First-principles data

Co2O8Sr3Y (No. 6) by r2SCAN+U -> electrons per atom (filled shells, Y 4d) 1.2, band centre from the Fermi level (filled shells, Y 4d) -2.85 eV, electrons per atom (filled shells, Co 3d) 7.0, band centre from the Fermi level (filled shells, Co 3d) -3.79 eV, electrons per atom (filled shells, O 2p) 5.1, band centre from the Fermi level (filled shells, O 2p) -2.59 eV
H7Li3Ni2 (No. 139) by r2SCAN meta-GGA -> electrons per atom (filled shells, Ni 3d) 8.8, band centre from the Fermi level (filled shells, Ni 3d) -2.67 eV, electrons per atom (filled shells, H 1s) 1.4, band centre from the Fermi level (filled shells, H 1s) -5.48 eV
AcAg2O4 (C2/c) by r2SCAN meta-GGA -> electrons per atom (filled shells, Ag 4d) 9.2, band centre from the valence band top (filled shells, Ag 4d) -4.35 eV, electrons per atom (filled shells, Ac 6d) 1.0, band centre from the valence band top (filled shells, Ac 6d) -3.45 eV, electrons per atom (filled shells, Ac 5f) 0.4, band centre from the valence band top (filled shells, Ac 5f) -2.98 eV
LiNpO6V (No. 2) by r2SCAN+U -> electrons per atom (filled shells, Np 6d) 1.6, band centre from the valence band top (filled shells, Np 6d) -3.46 eV, electrons per atom (filled shells, Np 5f) 3.7, band centre from the valence band top (filled shells, Np 5f) -1.48 eV, electrons per atom (filled shells, V 3d) 2.9, band centre from the valence band top (filled shells, V 3d) -3.33 eV
Bi2CLa6N (No. 225) by r2SCAN+rVV10 -> electrons per atom (filled shells, La 5d) 2.0, band centre from the Fermi level (filled shells, La 5d) -2.09 eV, electrons per atom (filled shells, La 4f) 0.2, band centre from the Fermi level (filled shells, La 4f) -1.76 eV, electrons per atom (filled shells, C 2p) 3.0, band centre from the Fermi level (filled shells, C 2p) -1.92 eV
La2Pd3Sb4Ti (No. 115) by r2SCAN meta-GGA -> electrons per atom (filled shells, Pd 4d) 9.4, band centre from the Fermi level (filled shells, Pd 4d) -3.58 eV, electrons per atom (filled shells, Sb 5s) 1.6, band centre from the Fermi level (filled shells, Sb 5s) -10.03 eV, electrons per atom (filled shells, Sb 5p) 3.5, band centre from the Fermi level (filled shells, Sb 5p) -3.64 eV
Al2Ga12Zn5 (No. 12) by r2SCAN meta-GGA -> electrons per atom (filled shells, Al 3p) 2.0, band centre from the Fermi level (filled shells, Al 3p) -4.01 eV
Ba2CuLi7N4 (No. 44) by r2SCAN meta-GGA -> electrons per atom (filled shells, Ba 5p) 5.9, band centre from the valence band top (filled shells, Ba 5p) -12.87 eV, electrons per atom (filled shells, Cu 3d) 9.6, band centre from the valence band top (filled shells, Cu 3d) -2.83 eV, electrons per atom (filled shells, N 2p) 4.8, band centre from the valence band top (filled shells, N 2p) -1.56 eV
Hf2CoGe (Amm2) by r2SCAN meta-GGA -> electrons per atom (filled shells, Ge 4p) 3.2, band centre from the Fermi level (filled shells, Ge 4p) -3.46 eV
B6CeCo12 (No. 166) by r2SCAN meta-GGA -> electrons per atom (filled shells, Ce 5d) 2.3, band centre from the Fermi level (filled shells, Ce 5d) -3.06 eV, electrons per atom (filled shells, Ce 4f) 1.1, band centre from the Fermi level (filled shells, Ce 4f) -0.66 eV, electrons per atom (filled shells, Co 3d) 7.8, band centre from the Fermi level (filled shells, Co 3d) -2.34 eV
Am6O12Y (No. 148) by r2SCAN meta-GGA -> electrons per atom (filled shells, Y 4d) 1.2, band centre from the Fermi level (filled shells, Y 4d) -3.96 eV, electrons per atom (filled shells, Am 6d) 1.2, band centre from the Fermi level (filled shells, Am 6d) -4.28 eV, electrons per atom (filled shells, Am 5f) 6.0, band centre from the Fermi level (filled shells, Am 5f) -1.24 eV
C6H6Cl2HgN2O (No. 2) by r2SCAN+rVV10 -> electrons per atom (filled shells, N 2p) 3.4, band centre from the valence band top (filled shells, N 2p) -4.32 eV, electrons per atom (filled shells, H 1s) 0.6, band centre from the valence band top (filled shells, H 1s) -5.88 eV, electrons per atom (filled shells, Cl 3p) 5.6, band centre from the valence band top (filled shells, Cl 3p) -1.32 eV
Rb3Co2H9 (P63/mmc) by r2SCAN meta-GGA -> electrons per atom (filled shells, Rb 4p) 6.0, band centre from the valence band top (filled shells, Rb 4p) -10.78 eV, electrons per atom (filled shells, Co 3d) 7.9, band centre from the valence band top (filled shells, Co 3d) -1.07 eV, electrons per atom (filled shells, H 1s) 1.3, band centre from the valence band top (filled shells, H 1s) -2.99 eV
Cr2KO8Sn (No. 1) by r2SCAN+U -> electrons per atom (filled shells, K 3p) 6.0, band centre from the valence band top (filled shells, K 3p) -12.93 eV, electrons per atom (filled shells, Cr 3d) 3.9, band centre from the valence band top (filled shells, Cr 3d) -5.34 eV, electrons per atom (filled shells, Sn 5s) 0.6, band centre from the valence band top (filled shells, Sn 5s) -8.47 eV
C5H4ClNO3S (P21/c) by r2SCAN+rVV10 -> electrons per atom (filled shells, C 2p) 2.7, band centre from the valence band top (filled shells, C 2p) -5.13 eV, electrons per atom (filled shells, H 1s) 0.6, band centre from the valence band top (filled shells, H 1s) -6.36 eV, electrons per atom (filled shells, O 2p) 4.9, band centre from the valence band top (filled shells, O 2p) -2.34 eV
B2CLaNi2 (No. 139) by r2SCAN meta-GGA -> electrons per atom (filled shells, La 5d) 2.0, band centre from the Fermi level (filled shells, La 5d) -3.70 eV, electrons per atom (filled shells, La 4f) 0.2, band centre from the Fermi level (filled shells, La 4f) -2.38 eV, electrons per atom (filled shells, Ni 3d) 8.8, band centre from the Fermi level (filled shells, Ni 3d) -2.23 eV
C10H16Cl3N5Os (No. 15) by r2SCAN+rVV10 -> electrons per atom (filled shells, Os 5d) 5.6, band centre from the valence band top (filled shells, Os 5d) -4.10 eV, electrons per atom (filled shells, C 2p) 2.8, band centre from the valence band top (filled shells, C 2p) -4.84 eV, electrons per atom (filled shells, N 2p) 3.3, band centre from the valence band top (filled shells, N 2p) -5.46 eV
BiCmO3 (No. 12) by r2SCAN meta-GGA -> electrons per atom (filled shells, Bi 6s) 1.7, band centre from the valence band top (filled shells, Bi 6s) -8.96 eV, electrons per atom (filled shells, Bi 6p) 1.4, band centre from the valence band top (filled shells, Bi 6p) -4.20 eV, electrons per atom (filled shells, Cm 6d) 1.2, band centre from the valence band top (filled shells, Cm 6d) -3.18 eV
GdKPo2 (No. 166) by r2SCAN+rVV10 -> electrons per atom (filled shells, Po 6p) 4.8, band centre from the valence band top (filled shells, Po 6p) -1.69 eV
AuRb2S4Sb (No. 57) by r2SCAN+rVV10 -> electrons per atom (filled shells, Sb 5p) 2.5, electrons per atom (filled shells, S 3p) 4.8, band centre from the valence band top (filled shells, S 3p) -1.95 eV
C2H8I2N4S2 (No. 15) by r2SCAN+rVV10 -> electrons per atom (filled shells, S 3p) 4.2, band centre from the valence band top (filled shells, S 3p) -2.51 eV, electrons per atom (filled shells, I 5p) 5.3, band centre from the valence band top (filled shells, I 5p) -1.22 eV
Ga8Rh4Sc3 (No. 225) by r2SCAN meta-GGA -> electrons per atom (filled shells, Sc 3d) 2.0, band centre from the Fermi level (filled shells, Sc 3d) -2.30 eV, electrons per atom (filled shells, Rh 4d) 8.3, band centre from the Fermi level (filled shells, Rh 4d) -2.77 eV, electrons per atom (filled shells, Ga 4s) 1.1, band centre from the Fermi level (filled shells, Ga 4s) -7.06 eV
AlNbZn (No. 74) by r2SCAN meta-GGA -> electrons per atom (filled shells, Nb 4d) 4.5, band centre from the Fermi level (filled shells, Nb 4d) -1.88 eV, electrons per atom (filled shells, Zn 3d) 9.9, band centre from the Fermi level (filled shells, Zn 3d) -7.84 eV, electrons per atom (filled shells, Al 3p) 2.7, band centre from the Fermi level (filled shells, Al 3p) -3.77 eV
Rb7RhO6 (Ibam) by r2SCAN meta-GGA -> electrons per atom (filled shells, Rb 4p) 5.9, band centre from the Fermi level (filled shells, Rb 4p) -10.88 eV, electrons per atom (filled shells, Rh 4d) 6.9, band centre from the Fermi level (filled shells, Rh 4d) -4.03 eV, electrons per atom (filled shells, O 2p) 5.1, band centre from the Fermi level (filled shells, O 2p) -1.89 eV